Computed values

* GaV4B (P4/mcc): PET-OMAD-S (machine-learned potential) bulk modulus 188 GPa
* NiRhVTa5 (P1), P1 order with 50% unlike pairs: HISS density of states within about 0.4 eV of the Fermi level 0.563 states/eV per atom
* NiFe3 (Immm): DFT (PBEsol) orbital moment of the most magnetic element 0.047 μB
* Sn2HfO4 (P42/mbc): MACE-MPA-0 (machine-learned potential) (remark: without LO-TO splitting) top optical phonon 592 cm⁻¹
* Cu2ZnZrS4 (Pmn21): BLYP (remark: doubtful: it includes the strain energy of another functional's geometry) energy of formation -0.96 eV per atom
* AsS2 (C2): rev-vdW-DF2 (remark: doubtful: it relaxed to a cell whose proportions differ from the given one's by over 8%) volume 22.2 Å³ per atom
* Ge2SnSSe2 (C2), C2 order with 50% unlike pairs: DFT (r2SCAN) volume 24.3 Å³ per atom
* TaBiPb2O6 (C2/m), -3% biaxial strain in the (100) plane, other dimensions held: DFT (PBEsol) (remark: doubtful) energy relative to the unstrained cell 30.48 meV/atom
* AlCr4CuSe8 (F-43m), -1% uniaxial strain along [110]: DFT (PBEsol) volume 19.8 Å³ per atom
* Al6CuRu2 (C2/c), -0.5% uniaxial strain along [010]: r²SCAN+D3(BJ) volume 16.2 Å³ per atom
* Co3Pd2Ge3 (P3m1): r²SCAN+rVV10 (remark: doubtful) volume 13.5 Å³ per atom
* Fe2Sr3O4Br2 (I4/mmm), on the lattice of Sr3Fe2O4Cl2: DFT (r2SCAN) transverse speed of sound in a polycrystal 3.029 km/s, elastic Debye temperature 397.3 K
* PbCd2SnTe4 (Pmmm): DFT (PBEsol) volume 29.6 Å³ per atom
* TaFeMg2N4 (P2/m): SevenNet-0 (machine-learned potential) (remark: not the ground state) elastic Debye temperature 457.9 K
* Zn6TeS5 (P31m): DFT-LDA mean electron mass 0.16 electron masses
* GaNb4C3 (P6_3/mmc): DFT (PBEsol) energy of formation -0.67 eV per atom
* Be4Cd2Se3Te3 (P3m1): rSCAN calculated smallest direct gap 0.894 eV
* RePbF6 (R-3): DFT (PBEsol) largest spin moment on one atom 2.338 μB
* NiRh5Ir4 (P4/mmm): DFT (PBEsol) volume 13.4 Å³ per atom
* AlCo3MoV3 (P-6m2): DFT (r2SCAN) density of states within about 0.2 eV of the Fermi level 1.073 states/eV per atom
* AlB4N5 (I-4), +3% uniaxial strain along [001]: GFN1-xTB (tight binding) mean electron mass 1.80 electron masses
* Pd5Ti3 (P4/mmm): DFT (r2SCAN) lattice constant a 3.279 Å, lattice constant c 11.46 Å, density 9.105 g/cm³, mean distance to the nearest neighbour 2.664 Å [measured: a = 3.263, c = 11.436 Å (tetragonal tP8)]
* CrMoO6 (P4/mmm): SevenNet-l3i5 (machine-learned potential) volume 13.6 Å³ per atom
* C6H5FN2 (P-1): DFT-LDA calculated smallest direct gap 3.576 eV